DFT results

We ran r2SCAN+U on LiAg$_{3}$Mn$_{2}$O$_{6}$ in C2/m and found that its quadrupole coupling size (Mn) is 15.3 MHz and its highest NQR line (Mn) is 4.58 MHz. When Cu$_{2}$MgGaS$_{4}$ in I$\bar{4}$2m is calculated with r²SCAN, the nearest neighbours (Cu–S) is 2.29 Å, the nearest neighbours (Ga–S) is 2.29 Å and the nearest neighbours (Mg–S) is 2.43 Å. We ran r2SCAN+U on MnTa$_{2}$(P$_{2}$O$_{7}$)$_{3}$ in P2$_{1}$/c and found that its electron mass (along b) is 3.4 m_e, its electron mass (at 17° from the normal to the ab plane) is 8.5 m_e and its electron mass (at 17° from a) is 31 m_e. When Zr3Co2Ru in Cmmm is calculated with r²SCAN, the formation energy is -0.44 eV/atom. We ran r²SCAN on Pd$_{12}$PtCu$_{3}$ in P4/mmm and found that its mean Bader charge (Pd) is -0.06 e, its mean Bader charge (Pt) is -0.21 e and its mean Bader charge (Cu) is 0.31 e. When Ir$_{2}$ZnIn$_{2}$ in C2/c is calculated with r²SCAN, the volume is 18.0 Å³/atom. When Y$_{4}$CTe$_{2}$ in C2/m is calculated with r2SCAN+rVV10 (remark: metallic, and in good metals electrons carry most of the heat), the bulk over shear modulus is 1.56, the longitudinal sound speed is 4.62 km/s, the transverse sound speed is 2.72 km/s, the mean sound speed is 3.01 km/s, the Debye temperature is 307 K and the minimum lattice thermal conductivity is 0.66 W/(m K). We ran r2SCAN shifted to the HSE06 gap on RbNdP$_{4}$O$_{12}$ in P2$_{1}$/c and found that its refractive index at 589 nm (at 61° from a) is 1.61, its refractive index at 589 nm (along b) is 1.62 and its refractive index at 589 nm (at 26° from c) is 1.62.